{"formula": "O1 S1 Sn2", "sg": "P4/nmm", "xc": "optB86b-vdW", "ΔE_f [eV per atom]": -0.92}
{"formula": "La1 O4 Pa1", "sg": "R-3m", "xc": "DFT (r2SCAN)", "ion-clamped dielectric constant": 5.02, "lowest zone-centre optical mode frequency [cm-1]": 108, "highest zone-centre vibrational frequency including the LO shift [cm-1]": 633, "mean infrared-active phonon frequency [cm-1]": 260}
{"formula": "Al1 Tc3", "sg": "P63/mmc", "xc": "DFT-PBEsol", "crystal density [g/cm3]": 9.44, "density of states at the Fermi level [per eV per atom]": 1.08}
{"formula": "Ga1 H4 Rb1", "sg": "I41/amd", "xc": "DFT (r2SCAN)", "ΔE_f [eV per atom]": -0.26}
{"formula": "Hg2 Sb1 Sr1", "sg": "Cmcm", "xc": "DFT-PBEsol", "electrical resistivity at 300 K [uOhm cm]": 35.5}
{"formula": "NaAsTe2", "sg": "R-3m", "xc": "hybrid DFT (HSE06)", "calculated lowest direct bandgap [eV]": 1.55}
{"formula": "As1 Br1 Te1", "sg": "C2/m", "xc": "r2SCAN+rVV10, averaged at 300 K", "average effective mass of holes [mₑ]": 0.70}
{"formula": "monoclinic As2Te3", "xc": "DFT (r2SCAN)", "crystal density [g/cm3]": 5.74, "formation energy ΔE_cp relative to the most competing phases [meV per atom]": 1, "cohesive energy E_c [eV per atom]": 2.51, "experiment": "density = 6.25 g/cm³ (monoclinic), cohesive energy = 2.64 eV per atom (heats of formation)"}
{"formula": "Ge16 La3 Rh4", "sg": "I4/mmm", "xc": "DFT (r2SCAN)", "min. optical phonon freq. [cm-1]": 29, "highest Γ-point phonon frequency without LO–TO splitting [cm-1]": 267, "in-phase vibration frequency of La and its periodic replicas [cm-1]": 67}
{"formula": "Pb3 Se1 Zr5", "sg": "P63/mcm", "xc": "phonons alone in r2SCAN, at 300 K", "electron mean free path λ (300 K) [nm]": 7.8}
{"formula": "Cd1 Cs1 Cu1 S2", "sg": "I-4m2", "xc": "r2SCAN+rVV10", "static relative permittivity": 35.3}
{"formula": "Lu2PtCO2", "sg": "Immm", "xc": "r2SCAN+rVV10", "lowest plasma energy E_p over electric-field directions [eV]": 0.57, "solar-weighted absorptance of a planar surface [%]": 57, "plasmonic quality factor −ε_1/ε_2 at 633 nm": 0.22, "spectral reflectance at 633 nm [%]": 47, "reflectance difference between polarizations at 633 nm [points]": 72}
{"formula": "Be1 Ca1 I4", "sg": "I41/a", "xc": "hybrid DFT (HSE06)", "calculated energy band gap [eV]": 3.95}
{"formula": "tetragonal LiBO2", "xc": "DFT (r2SCAN)", "effective hole mass m_h* along the direction of largest mass [mₑ]": 1.99, "energy separation between the highest and second-highest valence bands at the VBM k-point [eV]": 0.28, "minimum energy separation to the next conduction band for states near the CBM [eV]": 0.94, "smallest energy separation to the next band among states near the valence band maximum [eV]": 0.19, "magnitude of the exchange splitting of the conduction band edge [eV]": 0.00, "absolute VBM offset between spin channels [eV]": 0.00}
{"formula": "cotunnite (PbCl2)", "case": "treated as non-magnetic", "xc": "DFT (r2SCAN)", "crystal density [g/cm3]": 5.76, "cohesive energy E_c [eV per atom]": 3.20, "experiment": "PbCl2 (Pnma): density = 5.85 g/cm³ (specific gravity), cohesive energy = 2.7 eV per atom"}
{"formula": "Ac1 O3 Sc1", "sg": "R-3c", "xc": "DFT (r2SCAN)", "V/N [Å^3/atom]": 13.9}